Simulation summary

Q: What does r2SCAN+rVV10 give for (W, N) co-doped rutile TiO2 with 1 W replacing Ti and 2 N replacing O in 16 formula units (energetically lowest arrangement found, zero-stress geometry, Fmm2, a_rutile ≤ b_rutile (ideal rutile cell)) (remark: not checked against measurements; the cell is polar, so this may be a frozen ferroelectric's response; undoped rutile TiO2 comes out much too soft; includes local shifts around the defects)?
A: The ionic polarisation using formal charges is 13.4 μC/cm².

Task: estimate the DFT (PBEsol) result for perovskite BaTiO3 with 2 In for Ti and 1 O vacancy in 8 formula units (lowest arrangement found, stress-free, space group P1, pseudocubic axes a ≤ b ≤ c) (remark: not checked against measurements; the cell is polar, so this may be a frozen ferroelectric's response; includes local shifts around the defects).
Answer: ionic polarisation using formal charges 14.5 μC/cm²

Task: estimate the r2SCAN+rVV10 result for perovskite KNbO3 ((111) film at 0% biaxial strain, space group Cm, pseudocubic axes a ≤ b ≤ c) (remark: not checked against measurements; functionals give different space groups; the cell is polar, so this may be a frozen ferroelectric's response).
Answer: ionic polarisation using formal charges 25.4 μC/cm²

Q: What does DFT-LDA give for TiO2 (anatase, 16 f.u.) with In on 1 of the Ti sites and Cl on 1 of the O sites (most stable configuration found, fully relaxed, Pm symmetry, ideal anatase axes, a ≤ b) (remark: not checked against measurements; the cell is polar, so this may be a frozen ferroelectric's response; includes local shifts around the defects)?
A: The ionic polarisation using formal charges is 3.9 μC/cm².

Task: estimate the DFT (PBEsol) result for La–K co-substituted CaTiO3 perovskite, 1 La + 1 K on Ca sites in a 8-f.u. cell (lowest arrangement found, stress-free, space group R3, pseudocubic axes a ≤ b ≤ c) (remark: not checked against measurements; the perovskite cell's tilts and polarity may come from its cation order; the cell is polar, so this may be a frozen ferroelectric's response; includes local shifts around the defects).
Answer: ionic polarisation using formal charges 27.3 μC/cm²

Q: What does DFT-LDA give for perovskite CaTiO3 with 1 Ca replaced by Na and 1 Ti by Ta in a supercell of 8 formula units (space group P1, single quasi-random configuration, relaxed stress-free cell, referred to pseudocubic axes a ≤ b ≤ c) (remark: not checked against measurements; the perovskite cell's tilts and polarity may come from its cation order; the cell is polar, so this may be a frozen ferroelectric's response; includes local shifts around the defects)?
A: The ionic polarisation using formal charges is 8.7 μC/cm².